Crystal & Space group & Theory & Remark & Enthalpy of mixing ΔH_mix from the P2/c end members TiCl4 and TiBr4 [meV/atom] \\
\hline
triclinic ordered TiBr1.5Cl2.5 & P1, #1 & HSE & doubtful: it includes the strain energy of another functional's geometry & 2.108 \\